Simulation summary

Formula & System & Method & Remark & Result \\
\hline
Cl-doped (11-23)[1-100] symmetric tilt GB in hcp Ru & area per solute atom of 0.83 nm² & RPBE & only its sign in r2SCAN was checked against measurements & solute-induced change in the work of separation per solute atom in the Rice-Wang model, lowest-energy site on either fracture surface (negative = embrittling) -4.43 eV \\
Bi at the Σ13 (320)[001] symmetric tilt grain boundary in fcc Cu & area per solute atom of 0.69 nm² & RPBE & only its sign in r2SCAN was checked against measurements & solute-induced change in the work of separation per solute atom in the Rice-Wang model, lowest-energy site on either fracture surface (negative = embrittling) -1.39 eV \\
bcc Mo Σ5 (210)[001] symmetrical tilt grain boundary with Ar impurity & area per solute atom of 0.89 nm² & r2SCAN & only its sign was checked against measurements & solute-induced change in the work of separation per solute atom in the Rice-Wang model, lowest-energy site on either fracture surface (negative = embrittling) -6.51 eV; change in work of separation per unit area (solute at its most stable site on either fracture surface) -1.17 J m⁻² \\